Computed values

With PBEsol+D3(BJ), we obtain for ordered CdSn₀.₅Si₀.₅As₀.₅Sb₁.₅ [P1, No. 1] (remark: doubtful: it includes the strain energy of another functional's geometry) an energy of mixing ΔE_mix (reference states: Cd₂Sn₂AsSb₃ and Cd₂Si₂AsSb₃, both in space group C2) of 2.191 meV atom⁻¹.